According to DFT (PBEsol), Pt_6/ML-MoTe₂ (ML = monolayer) (most stable structure located, not reacted with the substrate) (remark: the same calculation in r2SCAN+rVV10 missed its lab check; rests on an intact structure that is metastable against reacting with the surface) has a per-atom dissociation energy of the supported cluster into isolated adatoms of 0.60 eV, an E_(N−1) + E_1 − E_N (adsorbed clusters and isolated adatom) of 0.75 eV, an excess energy per atom relative to the bulk metal of 1.82 eV, an E_4 + E_2 − E_N (adsorbed clusters, N the total number of atoms) of 1.40 eV and an E_3 + E_3 − E_N (adsorbed clusters, N the total number of atoms) of 1.74 eV.
At the rev-vdW-DF2//r2SCAN+rVV10 level, the reaction I* + H* → HI(g) (recombinative desorption) at facing atoms of two dimer rows (Ge-I and Ge-H) on otherwise H-covered Ge(001)-2×1 (2.56 nm² cell) (remark: r2SCAN+rVV10 missed its lab check on barriers; no saddle was found) shows a ΔE‡ of 2.50 eV.
According to rev-vdW-DF2, SiH3SiH2 adsorbed on Ni/Si-terminated NiSi(111) precovered with 6.9 Cl per nm² (1.16 nm² cell) has an adsorbate net charge from Bader charge analysis of 0.21 e, an adsorption-induced work function change of -0.30 eV and a highest-frequency harmonic mode of the adsorbate of 2205 1/cm.
According to r2SCAN meta-GGA, Pt on Os's site in OsAl [Pm-3m] has a QTAIM atomic charge q(Pt) of -2.06 e, a local magnetic moment on Pt of 0 μ_B, a V_rel of 0.9 Å³, a minimum Pt-Al distance of 2.63 angstrom and a minimum Pt-Os distance of 3.00 angstrom.